r²SCAN gives Sc2Ag2HfZrS8 (C2/m) a V/N of 22.0 Å³ per atom.
HSE06 gives a neutral V_Bi center in BiAu4Pd3 (I4/mmm, no. 139) (32-atom simulation cell) an electronic DOS in a window of about ±0.4 eV centered on the Fermi energy of 0.337 states/eV per atom.
HSE12 gives a C_B center in Pt7Ba3B2 (C2/m, no. 12) (site fraction 1/6) an electronic DOS in a window of about ±0.4 eV centered on the Fermi energy of 0.218 states/eV per atom.
TM predicts that AuCa2Sr (Pnma, no. 62) (remark: doubtful: it includes the strain energy of another functional's geometry) has a formation enthalpy of -0.34 eV per atom.
PBEsol gives a Pb_Ti center (site 2 of 4) in Cr3Ti4N7 (I4mm, no. 107) (12.5% Pb-doped) (remark: not the ground state) a ⟨d⟩ from the doped site to its 6 NNs of 2.707 angstrom and a relative change in volume per atom of 15.18 %.
HSE06 gives a (001)-cut slab of CdNaRbO2 (slab thickness of about 7 Å, indexed in the ordered cell, Rb atoms nearest the surface replaced with Tl) a calculated minimum vertical band gap of 2.849 eV.
r²SCAN0 gives MgV4O10 (P-1) a calculated E_LUMO − E_HOMO of 3.895 eV and a maximum spin magnetic moment on a single atom of 0.819 μB.
HSE06 gives Al3ZnCo2 (110) (P4/mmm, no. 123) (8.1 Å thick film) an electronic DOS in a window of about ±0.2 eV centered on the Fermi energy of 0.193 states/eV per atom, a spin polarization near the Fermi level of -22.38 % and a maximum spin magnetic moment on a single atom of 1.638 μB.
r²SCAN gives Sb substituting for Pt in a sheet of PtSe4 (1 in 4) a vacuum work function of 5.01 eV.
HSE06 gives PbCs2Cl2At2 (100) (I4/mmm, no. 139) (8.5 Å thick film) an average distance from each atom to its closest neighbor of 3.197 angstrom, a geometric slab thickness excluding atomic radii of 5.772 angstrom and a smallest interatomic separation of 2.772 angstrom.
PBEsol predicts that InMnLa3S7 (P63, no. 173) (remark: not the ground state; doubtful) has an electron effective mass m* of 1.54 m_0.
r²SCAN+rVV10 predicts that a N_O center in RuK2O2F4 (C2/m, no. 12) (site fraction 1/8) has a net spin magnetic moment per cell of 1 μB.